HfO₂(1̄11) (monoclinic, hydroxylated, 2.3 terminal OH nm⁻² + 2.3 bridging OH nm⁻²), F atom (bonded to Hf of the surface; accepting an H bond from O) of reacted NF3 (split into FN (on O) and 2 × F (on Hf)), at a coverage of 0.76/nm²
functional: PBEsol ΔSCF on r2SCAN+rVV10 geometries
remark: its lab check passed, but had no case like this; other products may be lower
E_B(F 1s) (adsorbate-free surface E_vac = 0, calibrated to one experimental line): 688.68 eV

bare alpha-Al₂O₃ (0001), F atom (in F4Mo; bonded to Mo; one of 3 alike) of reacted MoF6 (split into F4Mo (on Al and O) and 2 × F (on Al)), at a coverage of 0.73/nm²
functional: r2SCAN ΔSCF on r2SCAN+rVV10 geometries
remark: its lab check passed, but had no case like this; other products may be lower; less sure, as electrons probably drifted into a level that the hole pulls down
E_B(F 1s) (adsorbate-free surface E_vac = 0, calibrated to one experimental line): 690.06 eV

α-cristobalite SiO₂(101) surface with 4.9 Si-CH₃ groups per nm², F atom (in ClF, which has no bond to the surface; bonded to Cl) of reacted ClF3 (split into ClF (with no bond to the surface), CH3F (with CH3 from the slab, with no bond to the surface) and F (on Si)), at a coverage of 0.61/nm²
functional: PBEsol ΔSCF on r2SCAN+rVV10 geometries
remark: its lab check passed, but had no case like this; other products may be lower; less sure, as electrons probably drifted into a level that the hole pulls down
E_B(F 1s) (adsorbate-free surface E_vac = 0, calibrated to one experimental line): 691.97 eV

clean (110)-oriented NiAl surface, F atom (bonded to Al of the surface) of reacted CF3 (split into CF2 (on Ni) and F (on Al)), at a coverage of 1.08/nm²
functional: PBEsol ΔSCF on r2SCAN+rVV10 geometries
remark: its lab check passed, but had no case like this; other products may be lower
E_B(F 1s) (E_F = 0, calibrated to one experimental line): 683.52 eV

pristine Mo(110), F atom (bonded to W, and to Mo of the surface; one of 3 alike) of intact adsorbed WF6, at a coverage of 0.89/nm²
functional: r2SCAN ΔSCF on r2SCAN+rVV10 geometries
remark: its lab check passed, but had no case like this; partly dissociated, with a bond stretched by over 18%; at best metastable, as a reacted form is lower
E_B(F 1s) (E_F = 0, calibrated to one experimental line): 684.74 eV

β-Si3N4(0001) with 6.0 NH2 and 6.0 NH per nm², F atom (in F5H5HfN3W; bonded to W; accepting an H bond from N; one of 3 alike) of the adsorbed product of the step Hf-N-H* + WF6 → Hf-N-WF5* + HF (earlier: HfCl4 binds at N-H and loses Cl as HCl, then NH3 replaces the grafted group's Cl with NH2, releasing HCl (three times)), coverage 0.67 per nm²
functional: r2SCAN ΔSCF on r2SCAN+rVV10 geometries
remark: its lab check passed, but had no case like this; the product may have lower forms
E_B(F 1s) (adsorbate-free surface E_vac = 0, calibrated to one experimental line): 689.05 eV